Calculated properties

gas-phase dissociation BCpMe2 → BCpMe + CH3 | ωB97M-V//ωB97X-D3(BJ) (remark: not checked against measurements) | D_0: 4.08 eV